Computed values

When InAlN2 (space group P3m1, No. 156) (+1.5% equibiaxial strain in (0001)) is calculated with MACE-MPA-0 (machine-learned potential), the total energy per atom referenced to zero strain is 5.045 meV/atom and the ⟨σ∥⟩ (tension positive) is 3.920 GPa. We ran PET-OMAD-S (machine-learned potential) on AlH3 (space group R-3c) (-2% uniaxial strain along [0001]) and found that its total energy per atom referenced to zero strain is 0.743 meV/atom and its stress along the uniaxial loading direction (positive for tension) is -1.811 GPa. When SnPb2SiGe4 (space group Amm2, No. 38) (+0.75% equibiaxial strain in (010)) is calculated with LDA, the total energy per atom referenced to zero strain is 1.068 meV/atom and the ⟨σ∥⟩ (tension positive) is 0.856 GPa. We ran PET-MAD-S 1.6 (machine-learned potential) on a 2D sheet of AgP2BiSe6 (both in-plane lattice constants changed by -1.5%) and found that its total energy per atom referenced to zero strain is 2.923 meV/atom and its average in-plane stress σ2D (+ tensile, − compressive) is -0.792 N/m. We ran r2SCAN on Si3Sn (space group P-4m2) (+0.8% biaxial strain in the (001) plane) and found that its total energy per atom referenced to zero strain is 1.317 meV/atom and its ⟨σ∥⟩ (tension positive) is 1.111 GPa. When Y4Ti3SnO14 (space group R-3m, No. 166) (+3% [1-100]/[11-20] shear strain) is calculated with r2SCAN, the total energy per atom referenced to zero strain is 3.789 meV/atom and the τ is 3.358 GPa. We ran MACE-MPA-0 (machine-learned potential) on PtNiCu2 (space group R3m, No. 160) (+1% equibiaxial strain in (10-10)) and found that its total energy per atom referenced to zero strain is 2.204 meV/atom and its ⟨σ∥⟩ (tension positive) is 2.696 GPa. When Sb2Te3 (space group R-3m, No. 166) (uniaxially strained by +1.5% along [11-20]) is calculated with LDA, the total energy per atom referenced to zero strain is 1.199 meV/atom and the stress along the uniaxial loading direction (positive for tension) is 0.818 GPa. When ZrTiSi4 (space group Amm2, No. 38) (+1% equibiaxial strain in (001)) is calculated with PET-MAD-S 1.6 (machine-learned potential), the total energy per atom referenced to zero strain is 2.812 meV/atom and the ⟨σ∥⟩ (tension positive) is 2.885 GPa. When EuTe (space group Fm-3m, No. 225) (+2% [111] uniaxial strain, lateral dimensions fixed) is calculated with PET-OMat-S (machine-learned potential), the total energy per atom referenced to zero strain is 2.306 meV/atom and the stress along the uniaxial loading direction (positive for tension) is 1.052 GPa. When ZrI4 (space group P2/c, No. 13) (uniaxially strained by -1.2% along [100]) is calculated with PET-OMAD-S+D3(BJ) (machine-learned potential), the total energy per atom referenced to zero strain is 0.423 meV/atom and the stress along the uniaxial loading direction (positive for tension) is -0.323 GPa. We ran r2SCAN on Ga2Al3PSb4 (space group R3m) (-1% biaxial strain in the (0001) plane) and found that its total energy per atom referenced to zero strain is 2.406 meV/atom and its ⟨σ∥⟩ (tension positive) is -1.383 GPa. We ran SevenNet-0 (machine-learned potential) on Nb3VO8 (space group Cmmm, No. 65) (uniaxially strained by -3% along [010]) (remark: not the ground state) and found that its total energy per atom referenced to zero strain is 7.628 meV/atom and its stress along the uniaxial loading direction (positive for tension) is -6.918 GPa. When hexagonal BN (uniaxially strained by -2% along [11-20]) is calculated with GFN1-xTB (tight binding), the total energy per atom referenced to zero strain is 9.193 meV/atom and the stress along the uniaxial loading direction (positive for tension) is -16.18 GPa. We ran PBEsol on a 2D sheet of Al2BN3 (both in-plane lattice constants changed by +1%) and found that its total energy per atom referenced to zero strain is 5.496 meV/atom and its average in-plane stress σ2D (+ tensile, − compressive) is 2.396 N/m. We ran RPBE on InGaZnO4 (space group R3m) (+1.5% biaxial strain in the (0001) plane, other dimensions held) (remark: doubtful: it includes the strain energy of another functional's geometry) and found that its total energy per atom referenced to zero strain is -3.199 meV/atom. When TaW (space group P2/m, No. 10) (uniaxially strained by -0.5% along [100]) is calculated with PET-MAD-S 1.6 (machine-learned potential), the total energy per atom referenced to zero strain is 0.277 meV/atom and the stress along the uniaxial loading direction (positive for tension) is -1.056 GPa. When AgCu7O4 (space group C2/m, No. 12) (+4.5% equibiaxial strain in (001)) is calculated with PBE, the total energy per atom referenced to zero strain is 4.109 meV/atom and the ⟨σ∥⟩ (tension positive) is 0.960 GPa. When diamond (C) (-3% [001] uniaxial strain, lateral dimensions fixed) is calculated with MACE-MPA-0 (machine-learned potential), the total energy per atom referenced to zero strain is 12.79 meV/atom and the stress along the uniaxial loading direction (positive for tension) is -24.88 GPa. When HfSiO4 (space group R-3m) (-1.5% biaxial strain in the (0001) plane) is calculated with PET-MAD-S 1.6 (machine-learned potential), the total energy per atom referenced to zero strain is 3.944 meV/atom and the ⟨σ∥⟩ (tension positive) is -1.820 GPa. We ran PET-OMat-S (machine-learned potential) on a 2D sheet of NiFePBr (ΔL/L0 = +1.6% along the in-plane direction orthogonal to a shortest lattice vector, other dimensions clamped) and found that its total energy per atom referenced to zero strain is 1.362 meV/atom and its uniaxial membrane stress (negative in compression) is 0.842 N/m. We ran revPBE+D3(BJ) on Ba2SbI (space group P4/mmm, No. 123) (+2.4% biaxial strain in (001), no Poisson relaxation) and found that its total energy per atom referenced to zero strain is 9.206 meV/atom and its ⟨σ∥⟩ (tension positive) is 1.367 GPa. We ran PET-MAD-S 1.6 (machine-learned potential) on La2Ag3Pd3Al4 (space group Amm2, No. 38) (-2.4% biaxial strain in (100), no Poisson relaxation) and found that its total energy per atom referenced to zero strain is 15.67 meV/atom and its ⟨σ∥⟩ (tension positive) is -5.781 GPa. When Cd2Hg2S3Se (space group P3m1, No. 156) (+2% equibiaxial strain in (10-10)) is calculated with PBE, the total energy per atom referenced to zero strain is 4.595 meV/atom and the ⟨σ∥⟩ (tension positive) is 1.374 GPa.